Calculated properties

Mo1 S2 Se2 W1 (space group #187) (uniaxial strain ∥ [1-100]: +1.5%) was studied in GFN1-xTB (tight binding), where its me* equals 0.57 m_0.
Within DFT-PBE, Hf2TiTaSi4 (space group Pmm2) is found to have an atomic volume of 16 Å³/atom.